formula  symmetry  system  theory  remark  result
initially bare ZrN(100), after adsorbing 9.5 Cl per nm²  -  0.84 nm² cell  r2SCAN+rVV10  -  initial-state mean Bader charge of the surface zirconium atoms that go on to bond 1 added Cl 1.99 e; final-state mean Bader charge of surface zirconium bonded to 1 added Cl 2.24 e; dbb(Zr–N), mean over intact back bonds, before modification, surface Zr bonded to 1 added Cl 2.268 angstrom; mean Zr–N back-bond length after modification, intact back bonds of surface Zr bonded to 1 added Cl 2.307 angstrom
acetic acid on the clean TiC(100) surface  -  intact molecule, surface coverage 0.82 nm^-2  rev-vdW-DF2  -  shortest O_ads–Ti_surf bond distance 2.19 angstrom
Sc(acac)3 adsorbed on Al/Sc-terminated Al3Sc(111) precovered with 2.5 CH3CH(CH2)CH3 per nm²  -  2.03 nm² cell, acac: acetylacetonate  rev-vdW-DF2  -  total net Bader charge summed over the adsorbate atoms -3.24 e; adsorption-induced work function change -0.72 eV; highest unscaled harmonic adsorbate frequency ω_max 3116 cm^-1
a-InGaZnO (In:Ga:Zn = 3:2:1)  -  In atom (bonded to 6 O; 3.50 Å from the defect) at an O vacancy (charge 0; the missing O was bonded to 2 In and 2 Ga; nearest metals Ga at 1.7 Å, Ga at 1.8 Å, In at 2.0 Å, In at 2.4 Å and In at 3.5 Å)  DFT (r2SCAN)  such values missed their lab check, which had only other elements; a learned potential made the glass; includes a lasting rearrangement of the glass  ¹¹⁵In NQCC (C_Q) 161 MHz; asymmetry ηQ of the quadrupole coupling tensor 0.61
a-In-Zn-O (cation ratio In:Zn = 1:1)  -  O atom (neighbours In at 2.08 Å (which has 6 O), In at 2.11 Å (6 O), In at 2.16 Å (5 O)), quenched, defect-free, sample ID 7, 1 eV broadening applied, energy calibrant: measured ZnO peak  LAK with a full core hole on r2SCAN geometries  such values missed their lab check; a learned potential made the glass  O K-edge onset energy (σ = 0.25 Mb) 530.97 eV; center of gravity of the O K-edge absorption from 528 to 548 eV 538.09 eV; O K-edge XAS peak position (1st of 5 peaks) 532.2 eV; position of the 2nd of 5 oxygen K-edge absorption peaks 534.3 eV; photon energy at the 3rd of 5 O K-edge absorption maxima 536.5 eV; O K-edge XANES peak energy (peak 4 of 5) 539.5 eV
α-Ga2O3  R-3c  F on O's site, charge +1  HSE06 (partly with r2SCAN force constants) + T-matrix  not checked against measurements; the defect's scattering is probably a little low; a charged defect's resonance can depend on the cell's size  minimum resonant phonon-scattering frequency, sharp or broad, from the phase shifts δ(ω) 6.7 THz
F-decorated V_O near the interface between the (001) face of monoclinic HfO2 and amorphous SiO2  -  6.2 Å into the a-SiO2 from interface 1  DFT (r2SCAN)  one site in one model; not checked against measurements  energy gain on capture of a free F atom (positive if bound) without change of the charge state +1 7.00 eV; energy gain on capture of a free F atom (positive if bound) without change of the charge state 0 3.71 eV; binding energy (positive if bound) relative to a free F atom (Fermi level at mid-gap of monoclinic HfO2) 5.23 eV; binding energy (positive if bound) relative to a free F atom (Fermi level at the CBM of monoclinic HfO2) 4.66 eV
amorphous In-Zn oxide (In:Zn = 2:1)  -  O atom (of a hydroxyl; neighbours In at 2.25 Å (which has 5 O), In at 2.29 Å (6 O), In at 2.32 Å (6 O); H at 0.971 Å; 0.97 Å from the defect) at interstitial H (charge +1; as a hydroxyl; nearest metals Zn at 2.4 Å, In at 2.6 Å, Zn at 2.8 Å, In at 2.9 Å and In at 2.9 Å)  HSE06 ΔSCF on r2SCAN geometries  a learned potential made the glass; without the cell's charged background, about 0.2 eV higher per unit of positive charge  core-electron binding energy shift ΔCEBE of O 1s from the O mean in the defect-free film 1.50 eV
Rh-segregated Mo(001)/TiN(001) coincidence interface  -  substituting on the most open Mo site, one solute atom per 0.79 nm², matched at 8:9 surface cells, rotated by 45°, TiN strained by -0.7% and -0.7%  DFT (r2SCAN)  not checked against measurements; an idealized interface, with no sites tried inside the TiN  solute binding energy relative to a substitutional site in bulk Mo, negative if bound -0.22 eV
monoclinic HfO2  -  substitutional Lu on the Hf site adjacent to an O monovacancy, O site surrounded by 3 Hf atoms averaging 2.08 Å away, m_tot(q = -1) = 0 μB, m_tot(q = -2) = 1 μB  hybrid DFT (HSE06)  the pair isn't bound at some charges; from an extrapolated curve; such barriers missed their lab check, and real ones can be far lower  non-radiative electron-capture barrier by Marcus theory, starting from charge state -1 0.14 eV
wurtzite AlN co-doped with Mg (8.33% of cation sites) and Si (8.33% of cation sites)  -  (0001)-oriented film at +1% biaxial strain, single Al40Mg4Si4N48 special quasirandom structure, lowest unconstrained polarization-switching path found for 48 formula units  HSE06 on r2SCAN+rVV10 geometries  -  calculated bandgap (at the transition state) 4.45 eV
boundary diffusion of H along the Σ13 (431)[-111] symmetric tilt GB in body-centered cubic Mo  -  -  DFT (PBEsol)  the same calculation in r2SCAN missed its lab check  energy barrier for interstitial hydrogen migration parallel to [-111] 0.24 eV; energy barrier for interstitial hydrogen migration parallel to [2-57] 0.87 eV
a-InGaZnO (In:Ga:Zn = 2:1:3)  -  Zn atom (bonded to 5 O at 2.00 to 2.17 Å), quenched, defect-free, sample ID 6  r2SCAN with semicore states  such values missed their lab check; a learned potential made the glass  ⁶⁷Zn quadrupole coupling constant (C_Q) 11.9 MHz
Ge(110) surface with all other surface sites capped by H  -  reaction F* + H* → HF(g) (recombinative desorption) at two bonded surface atoms (Ge-F and Sn-H), 1.36 nm² slab cell  transition-state theory on HSE06-D3(BJ)//r2SCAN+rVV10 with a ωB97M-V cluster correction  r2SCAN+rVV10 missed its lab check on barriers  log₁₀ of the first-order rate constant for barrier crossing at 300 °C, in s⁻¹ -5.9; log₁₀ of the first-order rate constant for barrier crossing at 400 °C, in s⁻¹ -3.1; log₁₀ of the first-order rate constant for barrier crossing at 500 °C, in s⁻¹ -1.0
bare (111) slab of bixbyite-phase In2O3  -  C atom (bonded to 3 H and N; 4.9 Å above the adsorbate-free surface's top heavy atom; one of 2 alike) of intact adsorbed Hf(NEtMe)4, areal coverage of 0.56 per square nanometer  PBEsol ΔSCF on r2SCAN+rVV10 geometries  not checked against measurements  core-level shift of C 1s, referenced to C bonded to 3 H and N in isolated Hf(NEtMe)4, mean of 4 such atoms -0.12 eV
silanol-terminated SiO2(101) in the α-cristobalite structure, αOH = 4.9 OH/nm² (single silanols only)  -  reaction Co(CO)3(NO) → Co(CO)2(NO)* + CO (neutral ligand's displacement), 1.63 nm² slab cell  transition-state theory on HSE06-D3(BJ)//r2SCAN+rVV10  not checked against measurements; its electronic state is in doubt  decadic logarithm of the rate per available site in 1/s, from the gas phase over the barrier, at 1 Torr and 100 °C -8.0; decadic logarithm of the rate per available site in 1/s, from the gas phase over the barrier, at 1 Torr and 200 °C -6.0; decadic logarithm of the rate per available site in 1/s, from the gas phase over the barrier, at 1 Torr and 300 °C -4.6; decadic logarithm of the rate per available site in 1/s, from the gas phase over the barrier, at 1 Torr and 400 °C -3.6; log10 of the rate constant in s⁻¹ from the adsorbed state at 100 °C -2.1; log10 of the rate constant in s⁻¹ from the adsorbed state at 200 °C 1.2
WPt2  Immm  -  DFT (r2SCAN)  not checked against measurements  W s-state weight in the summed PDOS at EF 3 %; W p-orbital share of the PDOS at EF 1 %; W d-orbital share of the PDOS at EF 50 %; Pt s-state weight in the summed PDOS at EF 3 %; Pt p-orbital share of the PDOS at EF 4 %; Pt d-orbital share of the PDOS at EF 39 %
gaseous ZrCl3(SMe)  -  name: trichloro(methanethiolato)zirconium  binary-encounter-Bethe (BEB) theory on G0W0 levels//ωB97X-D3(BJ)  not checked against measurements  electron collisional ionisation rate coefficient in a Maxwellian plasma with kT_e = 2 eV 4.6e-16 m³/s; electron collisional ionisation rate coefficient in a Maxwellian plasma with kT_e = 3 eV 4.3e-15 m³/s; electron collisional ionisation rate coefficient in a Maxwellian plasma with kT_e = 5 eV 3e-14 m³/s; electron collisional ionisation rate coefficient in a Maxwellian plasma with kT_e = 10 eV 1.5e-13 m³/s
BAs:C (F-43m, N_C = 5.7×10²⁰ cm⁻³, 1.56% of As sites)  -  regularly spaced neutral dopants, constrained to the pristine r2SCAN cell, no SO coupling  HSE06 on r2SCAN geometries  not checked against measurements  EV − EF (undoped host with the same number of holes in jellium) 0.253 eV
a 2-atom Sb cluster on monolayer MoSe2  -  lowest form found, unreacted with the surface  rev-vdW-DF2  the same calculation in r2SCAN+rVV10 missed its lab check; a cluster changed between flat and heaped in this method  −E_form per atom of the adsorbed cluster, relative to isolated adatoms (positive = stable) 1.52 eV; detachment energy of one atom to an isolated adatom 3.04 eV; energy released per atom on forming the adsorbed cluster from free gas-phase atoms (positive if exothermic) 1.85 eV
tantalum nitride Ta4N5  No. 87  substitutional Ni on the N site, most stable of the symmetry-inequivalent sites  DFT (r2SCAN)  not checked against measurements  heat of solution of nickel (references: bulk Ni, N2) 3.25 eV
single H atom on free-standing 1H-MoS2 (monolayer), two S vacancies, one per face, at the shortest possible distance  -  -  transition-state theory on rev-vdW-DF2 on r2SCAN+rVV10 geometries  not checked against measurements; only between two bound sites, not for getting free; leaving the opening costs more; rough, by a factor of ten or more; no tunnelling  log10 of the rate constant in s⁻¹ for crossing the barrier through the sheet from the landing site at 25 °C 6.6; log10 of the rate constant in s⁻¹ for crossing the barrier through the sheet from the landing site at 400 °C 10.3
low-density a-InGaZnO4 (ρ = 4.75 g/cm³)  -  O atom (of a hydroxyl; neighbours Ga at 1.87 Å (which has 4 O), In at 2.19 Å (6 O), In at 2.60 Å (5 O); H at 0.993 Å; 0.99 Å from the defect) at interstitial H (charge +1; as a hydroxyl; nearest metals Ga at 2.3 Å, Ga at 2.6 Å, In at 2.7 Å, Ga at 2.9 Å and Ga at 3.1 Å), 1 eV line broadening, absolute energy scale set by the measured peak of ZnO  r2SCAN with half a core hole  such values missed their lab check; a learned potential made the glass; includes a lasting rearrangement of the glass  O K-edge onset energy (σ = 0.25 Mb) 533.78 eV; center of gravity of the O K-edge absorption from 528 to 548 eV 540.54 eV; O K-edge XAS peak position (1st of 3 peaks) 535.1 eV; position of the 2nd of 3 oxygen K-edge absorption peaks 537.4 eV; photon energy at the 3rd of 3 O K-edge absorption maxima 541.3 eV
a Si vacancy with added H near the interface of SiO2 on Si0.75Ge0.25(001) strained to Si  -  3.5 Å into the Si0.75Ge0.25 from interface 1  DFT (r2SCAN)  one site in one model; a nearby site is lower; a lower state of another sort isn't counted; the defect moves or rebonds away from this site; not checked against measurements  energy gain on capture of a free H atom (positive if bound) without change of the charge state +1 3.58 eV; binding energy relative to an isolated H atom with the Fermi level at the conduction band minimum of Si0.75Ge0.25 (positive = bound) 3.55 eV
germanium dangling bond with two Si back-bonds and one Ge back-bond near the SiO2/Si0.5Ge0.5(001) interface, Si0.5Ge0.5 relaxed  -  0.5 Å into the Si0.5Ge0.5 from interface 2, total charge +1, reaction: Ge-H + H on an anion → bare Ge + H2  HISS + transition-state theory with a kT/h prefactor  one path at one site in one model; the same calculation in HSE06 missed its lab check  log₁₀ of the forward reaction rate (s⁻¹) including zero-point energy at 125 °C 7.8; log₁₀ of the forward reaction rate (s⁻¹) including zero-point energy at 400 °C 10.1; log10 of the backward rate constant in s⁻¹, including ZPE correction, at 125 °C 9.9; log10 of the backward rate constant in s⁻¹, including ZPE correction, at 400 °C 11.4
gaseous SbO2Cl  -  name: chlorodioxoantimony  G0W0@ωB97X-D3(BJ)//ωB97X-D3(BJ)  not checked against measurements  negative of the energy of occupied level 8 relative to vacuum, counted from the highest, degenerate levels grouped 26.5 eV; negative of the energy of occupied level 9 relative to vacuum, counted from the highest, degenerate levels grouped 28.9 eV; negative of the energy of occupied level 10 relative to vacuum, counted from the highest, degenerate levels grouped 29.6 eV
uncoated AlN(10-10) substrate  -  ordered monolayer of the phosphonic acid C11H23O3P (R-PO(OH)2 → RPO3H* + H*, R = undec-10-enyl, H* on a surface anion), 2-molecule cell, 2.59 molecules/nm²  rev-vdW-DF2  not checked against measurements; protons moved, so the layer isn't quite the equation's product  reaction energy per molecule relative to the uncoated surface and gas-phase molecules (negative = favorable) -7.20 eV; reaction energy per unit area relative to the uncoated surface and gas-phase molecules (negative = favorable) -18.7 eV/nm²
the gas-phase dissociative ionization e⁻ + Ti(NH2)2(NMe2) → Ti(NH2)2 + NMe2⁺ (rearranged) + 2 e⁻  -  -  ωB97M-V//ωB97X-D3(BJ)  not checked against measurements  reaction threshold energy from thermochemistry at 0 K 9.29 eV
reaction Rh(EtCp)(cod)* + O* → Rh(cyclo[CH2CH2CHCHCH2CHCHCH])(EtCp)* + OH* on Rh(100)  -  cod: 1,5-cyclooctadiene  rev-vdW-DF2  this method missed its lab check; an adsorbed state has a lower form, perhaps behind a barrier; a lower path, on which other bonds change too, may exist  energy barrier measured from the isolated adsorbed reactants 1.48 eV
gallium phosphide GaP  No. 216  Ga PKA, E_PKA = 17.2 eV, one run, T = 0 K, 144 atoms, CN = 4 (P), initial velocity along [-1 -0.72 0.65], 11° off the PKA→bonded neighbor vector, impact parameter b = 0.5 Å to P 2.3 Å ahead  r2SCAN molecular dynamics  -  E_kin of the PKA at 59.14 fs 1.24 eV; E_kin of the PKA at 85.96 fs 0.81 eV; E_kin of the PKA at 131.19 fs 0.08 eV; E_kin of the PKA at 197.68 fs 0.57 eV; E_kin of the PKA at 290.87 fs 0.80 eV; E_kin of the PKA at 436.85 fs 0.13 eV
sinoite (Si2N2O)  -  substitutional Sb on the Si site, spin state with total moment 0 μB for defect charge +1 and 1 μB for defect charge 0  DD-r2SCAN  such values missed their lab check  classical (Franck-Condon) emission energy for radiative electron capture at charge +1 2.10 eV; vertical photoionisation energy for electron release from charge state 0 5.92 eV; vertical transition energy for radiative hole capture, initial charge state 0 2.12 eV; optical ionization energy (vertical) for hole detrapping from charge +1 5.95 eV
Rh cluster of 3 atoms on the Si(111) surface, each top Si site bearing a single CH3  -  unreacted with the surface  rev-vdW-DF2  the same calculation in r2SCAN+rVV10 missed its lab check; may include a change of the surface itself; an atom lies within the surface; the lowest form lies wholly beneath the top layer; the two forms lie at unlike depths, so it's no preference of shape; the flat form may be barely stable, or a saddle; the flat form isn't level  E(heaped or upright) − E(flat-lying) 8.25 eV